Sn3Pb3Si2 [P3m1], +0.5% biaxial strain in the (0001) plane by DFT-HSE06 => calculated VBM–CBM gap 0.0 eV